First-principles data

compound	space group	functional	shear modulus (VRH average) [GPa]	Young's modulus (Voigt–Reuss–Hill average) [GPa]	elastic modulus C11 [GPa]	elastic modulus C12 [GPa]	elastic modulus C13 [GPa]	elastic modulus C33 [GPa]
O6 Sn2 Zr1	No. 162	PET-MAD-S 1.6 (machine-learned potential)	99.34	255.0	350.7	163.4	141.9	226.0